| formula | symmetry | system | functional | remark | energy of substitution [eV] |
|---|---|---|---|---|---|
| KNaLaNbO5 | P4/nmm | Mo substituting for Nb, 1 in 4 | MS1 | doubtful: it includes the strain energy of another functional's geometry | 3.2 |
| cubic Y₄AsSe₃ | #221 | Cl-for-Se substitution (Cl_Se), 1/12 substitution | r²SCAN+SOC | doubtful: it includes the strain energy of another functional's geometry | 1.4 |
| monoclinic ordered In₀.₃₇₅Ga₀.₃₇₅Al₀.₂₅As | #8 | Si-for-Al substitution (Si_Al) (site 1 of 2), 1/6 substitution | SevenNet-0 (machine-learned potential) | - | 1.0 |
| SbAs3Te6 | P21/m | Si substituting for Sb, 1 in 4 | rVV10 | doubtful | 0.8 |
| trigonal Ga₃IrMg₃Ge₂ | #157 | Sn-for-Ge substitution (Sn_Ge), 1/6 substitution | DFT-PBEsol | - | 0.3 |
| triclinic Zr₃Hf₃CN₃ | #1 | Ta-for-Zr substitution (Ta_Zr) (next to 2 C and 4 N), 1/9 substitution | r²SCAN+SOC | doubtful: it includes the strain energy of another functional's geometry | 1.3 |
| monoclinic Zn₂CdS₃ | #8 | In-for-Cd substitution (In_Cd) (site 2 of 2), 1/6 substitution | DFT-r2SCAN | - | 1.3 |
| hexagonal Zr₃O | #182 | Bi-for-Zr substitution (Bi_Zr), 1/18 substitution | DFT-HSE06 | - | 1.0 |
| hexagonal niobium(IV) selenide (NbSe₂) | #194 | Si-for-Se substitution (Si_Se) (site 2 of 2), 1/32 substitution | optB88-vdW | doubtful: it includes the strain energy of another functional's geometry | 2.4 |
| monoclinic SnGe₅Te₆ | #6 | Sb-for-Ge substitution (Sb_Ge) (site 3 of 3), 1/10 substitution | DFT-r2SCAN | - | 0.6 |
| trigonal Mo₃W₂Nb₄ | #164 | Hf-for-Nb substitution (Hf_Nb) (14-fold site), 1/16 substitution | PET-OMat-S (machine-learned potential) | - | 0.2 |
| orthorhombic calcium titanium trioxide | - | Ba-for-Ca substitution (Ba_Ca), 1/8 substitution | DFT-r2SCAN | - | 1.0 |
| monoclinic beryllium diphosphide (BeP₂) | #15 | Al-for-P substitution (Al_P) (site 1 of 5), 1/16 substitution | DFT-r2SCAN | - | 2.3 |
| HfCoNiGa | F-43m | Al substituting for Ga, 1 in 8 | DFT-r2SCAN | - | -0.4 |
| B20 cobalt monosilicide | #198 | Rh-for-Si substitution (Rh_Si), 1/16 substitution | DFT-PBEsol | - | 2.6 |
| monoclinic Zn₂Sr₂As₃ | #12 | Al-for-Zn substitution (Al_Zn) (site 1 of 2), 1/12 substitution | PET-OMat-S+D3(BJ) (machine-learned potential) | - | -0.2 |
| Pt3Si | C2/m | In substituting for Si, 1 in 8 | DFT-PBEsol | - | 1.3 |
| rhombohedral ZnCuNiSr | #160 | Co-for-Ni substitution (Co_Ni), 1/8 substitution | DFT-r2SCAN | - | 1.0 |
| rhombohedral MoTaS₃Se | #160 | Br-for-Se substitution (Br_Se), 1/4 substitution | HSE06+D3(BJ) | doubtful: it includes the strain energy of another functional's geometry | 0.4 |
| monoclinic ScY₂LaP₄ | #10 | Sn-for-P substitution (Sn_P) (next to 1 La, 2 Sc and 3 Y), 1/16 substitution | PET-OMAD-S (machine-learned potential) | - | 2.4 |
| tetragonal FeNaCs₂Br₆ | #139 | Ba-for-Cs substitution (Ba_Cs), 1/6 substitution | MACE-MPA-0 (machine-learned potential) | not the ground state | -2.2 |
| orthorhombic Pd₄BaB | #62 | Au-for-Pd substitution (Au_Pd) (11-fold site), 1/16 substitution | DFT (LDA) | doubtful: it includes the strain energy of another functional's geometry | 0.1 |
| monoclinic Al₂InP₃ | #9 | As-for-P substitution (As_P) (site 3 of 3), 1/24 substitution | PET-MAD-S 1.6 (machine-learned potential) | - | 0.2 |
| Ge2Si5C | Amm2 | O substituting for C, 1 in 4 | DFT-PBEsol | - | -2.7 |